{"formula": "amorphous SiO2 with 4.1 F per nm²", "case": "ligand transfer F* + HCOOH → HCOO* + HF, which hands HCOO to a top Si atom (originally bonded to 3 O and 1 F), 1.45 nm² cell", "xc": "rev-vdW-DF2//r2SCAN+rVV10", "remark": "not checked against measurements; one patch of a glass that a learned potential made; the surface is metastable, as it has a lower form", "binding energy of the reactant on the surface before reaction (negative if bound) [eV]": -0.47, "E_rxn, isolated reactants to isolated products [eV]": 0.55, "reaction energy from the separated reactants to the adsorbed products, before desorption [eV]": 0.09, "reaction energy of the product desorption step [eV]": 0.46}
{"formula": "Si(100)-(2×1), with one H on each dimer atom", "case": "reaction Si-H* + In(acac)3 → Si-In(acac)2* + Hacac (ligand exchange on a hydrogen-ended surface), 1.18 nm² cell", "xc": "HSE06-D3(BJ)//r2SCAN+rVV10 with a ωB97M-V cluster correction", "remark": "not checked against measurements", "reactant E_ad (negative for exothermic adsorption) [eV]": -0.92, "E(separated products) − E(separated reactants) [eV]": -0.29, "reaction energy from isolated reactants to adsorbed products (before desorption) [eV]": -0.72, "energy cost of releasing the product molecule from the surface into the gas phase [eV]": 0.43}